Computed values

According to r²SCAN-D4/SMD//B3LYP-D4, Si-Si scission by HF(aq) (Si model cluster: SiF3-SiH3) (3 additional explicit H₂O, etchant at 1 mol L⁻¹, associative reaction path) (remark: this method missed its lab check; the change with temperature is unreliable; a lower path may exist) has a log10 of the Eyring rate per bond in s⁻¹ (80 °C, 1 mol/L of etchant) of -2.3.
According to harmonic transition-state theory on rev-vdW-DF2, the elementary step HCO* + * → CH* + O* on Ru(10-15) (remark: this method missed its lab check on barriers) has a log10 of the forward rate constant in s⁻¹ (200 °C) of 7.9, a log10 of the forward rate constant in s⁻¹ (300 °C) of 8.8, a log10 of the forward rate constant in s⁻¹ (400 °C) of 9.5 and a log10 of the backward rate constant in s⁻¹ (300 °C, per site at unit coverages) of -0.2.
According to r²SCAN with spin–orbit coupling + Boltzmann transport with a constant mean free path, Pd3Pb2Te2 (palladium lead telluride) [Pmmn, No. 59] (r2SCAN cell and atomic positions, with b > c > a) (remark: not checked against measurements) has a transverse orbital magnetoresistance Δρ/ρ (averaged over three axes, with field times mean free path at 100 T nm) of 2.1 %, a transverse orbital magnetoresistance Δρ/ρ (averaged over three axes, with field times mean free path at 1000 T nm) of 60 %, a longitudinal orbital magnetoresistance Δρ/ρ (averaged over three axes, with field times mean free path at 100 T nm) of 0.75 % and a longitudinal orbital magnetoresistance Δρ/ρ (averaged over three axes, with field times mean free path at 1000 T nm) of 14 %.
At the ωB97M-V//ωB97X-D3(BJ) level, the gas-phase electron-impact dissociative ionization C2F5Cl + e⁻ → F⁺ + CF3CFCl + 2e⁻ (parent molecule: chloropentafluoroethane) shows a thermochemical threshold energy at 0 K of 22.41 eV.